Simulation summary

We ran r2SCAN on r2SCAN+rVV10 geometries on a free-standing (111) film of 6 cation layers cut from polar orthorhombic (Pca21) HfO2 (polar axis c, 1×2 cell, with 2 × (OH⁻ added on the positive face and H⁺ added on the negative face), doped with 1 Si for Hf per 90 Å² cell, dopants in the outermost cation layer at the polarization's positive face) (remark: not checked against measurements) and found that its Si incorporation energy with uptake of α-cristobalite SiO2 and release of monoclinic HfO2 is 0.617 eV per Si.